Computed values

r²SCAN run on an extra Nb atom in amorphous Ti42Si8N50, relaxed from the largest voids, mean over sites (remark: a learned potential made the glass) finished: QTAIM charge of Nb at the equilibrium position = 1.41 e, Bader atomic volume of Nb in the relaxed resting position = 14.3 Å^3, m_Nb at the local minimum = 0 μ_B, equilibrium distance between Nb and the closest atom = 2.09 angstrom
r²SCAN run on monoclinic ZrO2 (space group P21/c), Mg on Zr's site next to Nb on Zr's site, charge -1, atom: Nb with 7 O at 1.85 to 2.34 Å, part of the defect finished: net Bader charge on Nb in the ground state = 2.80 e
r²SCAN run on Ni3Si (trinickel silicide) (space group Pm-3m), niobium incorporated on the silicon sublattice (Nb_Si) finished: Bader charge on Nb = 1.29 e, local magnetic moment on Nb = 0 μ_B, relaxation volume = 6.8 Å^3, minimum Nb-Ni distance = 2.50 angstrom
r2SCAN on r2SCAN+rVV10 geometries run on hydroxylated α-Al2O3 (0001) facet with bridge-bonded OH at a surface concentration of 15.3/nm², Nb atom (bonded to 5 Cl, and to O of the surface) of intact adsorbed NbCl5, coverage 0.73 per nm² (remark: a bond of the surface opens; less sure, as electrons probably drifted into a level that the hole pulls down) finished: q_Bader(Nb) with the core hole (hole charge included) = 2.21 e, screening electrons gained by the adsorbate with the core hole (Bader count, which overstates charge transfer) = 0.46